Calculated properties

According to r²SCAN, a (100) slab of Pd₂Cu₁₁Zn₇ [Pmmm, No. 47] has a work function of 4.46 eV. According to r²SCAN, a (111) slab of alpha-PbO₂ has a work function of 6.42 eV. According to r²SCAN, a (110) slab of BaZnGe₃ [I4mm, No. 107] has a work function of 3.67 eV. At the r²SCAN level, a (112̄3) slab of Ir₃Si₂ [R3̄c, No. 167] shows a work function of 5.03 eV. According to r²SCAN, a (112̄0) slab of ZrTa₃NbN₆ [P6₃22, No. 182] has a work function of 3.72 eV. According to r²SCAN, the (10-1) surface of CuAl2Si2As5 [C2] has a work function of 4.92 eV. According to r²SCAN, the (111) surface of Rh2PdIn3Ge4 [I4/mmm] has a work function of 4.21 eV. According to r²SCAN, a (001) slab of LiMg₄Cd₂Ga [I4/mcm, No. 140] has a work function of 3.74 eV.